Calculated properties

[PBEsol at r²SCAN's lattice] m-HfO2, C-W pair (C_O–W_Hf), defect charge -1, O site with CN = 4, C1 point symmetry: length of the defect's C-W bond = 1.873 Å